{"formula": "Si", "case": "Bi_Si-V_Si complex, charge +1, spin 1, about Cs symmetry, nucleus: Si with 4 Si at 2.36 to 2.37 Å, 3.83 Å from the atom with the most spin, mean of 2 alike", "xc": "DD-PBE0 on HSE06 geometries", "remark": "the ground state is unsure", "local spin population from Voronoi analysis [electrons]": 0.031}
{"formula": "hexagonal La2O3", "case": "F_O-Zr_La complex, charge +1, spin 1/2, on the O site with 6 La at a mean 2.73 Å, about C1 symmetry, nucleus: La with 7 O at 2.34 to 2.78 Å, 6.39 Å from the atom with the most spin", "xc": "DD-PBE0 on HSE06 geometries", "local spin population from Voronoi analysis [electrons]": 0.003}
{"formula": "monoclinic ZrO2", "case": "Ge_Zr-Y_Zr complex, charge 0, spin 1/2, about C1 symmetry, nucleus: Y with 7 O at 2.16 to 2.59 Å, part of the defect, 4.55 Å from the atom with the most spin", "xc": "PBEsol on HSE06 geometries", "remark": "a lower, rearranged state exists", "local spin population from Voronoi analysis [electrons]": 0.007}
{"formula": "monoclinic HfO2", "sg": "P21/c", "case": "F on O's site next to Ti on Hf's site, charge -1, spin 1, on the O site with 3 Hf at a mean 2.08 Å, about C1 symmetry, nucleus: O with 2 Hf at 1.98 to 2.06 Å and 1 Ti at 2.13 Å, 2.13 Å from the atom with the most spin", "xc": "r2SCAN on HSE06 geometries", "local spin population from Voronoi analysis [electrons]": 0.019}
{"formula": "HfSiO4", "sg": "I41/amd", "case": "F on O's site next to a vacancy of O, charge 0, spin 1/2, about Cs symmetry, nucleus: O with 1 Si at 1.63 Å and 2 Hf at 2.13 to 2.24 Å, 2.97 Å from the atom with the most spin", "xc": "r2SCAN on HSE06 geometries", "remark": "this charge is never the stable one", "local spin population from Voronoi analysis [electrons]": 0.013}
{"formula": "rutile SnO2", "case": "Ni_Sn center, charge +1, spin 1/2, about C2v symmetry, nucleus: Sn with 6 O at 2.05 to 2.11 Å, 4.13 Å from the atom with the most spin, mean of 4 alike", "xc": "DD-PBE0 on HSE06 geometries", "local spin population from Voronoi analysis [electrons]": 0.000}
{"formula": "4H-SiC", "case": "complex formed by a C-on-Si antisite and vanadium replacing Si, 4H polytype, charge 0, spin 1/2, on the quasi-cubic site of Si and the quasi-cubic site of Si, about C1 symmetry, nucleus: Si with 4 C at 1.87 to 1.89 Å, 3.15 Å from the atom with the most spin", "xc": "DD-PBE0 on HSE06 geometries", "local spin population from Voronoi analysis [electrons]": 0.009}
{"formula": "diamond (C)", "case": "Cd_C center, charge 0, spin 1, about C3v symmetry, nucleus: Cd with 12 C at 1.89 to 2.57 Å, part of the defect, 1.92 Å from the atom with the most spin", "xc": "DD-PBE0 on HSE06 geometries", "local spin population from Voronoi analysis [electrons]": 0.222}